Simulation summary

rev-vdW-DF2 gives Si2Cl6 adsorbed on Si-terminated C54-TiSi2(111) (remark: this method missed its lab check) an E_ads (negative if bound) of -0.49 eV and an energy of formation from HCl(g), SiH₄(g) and H₂(g) of -5.24 eV.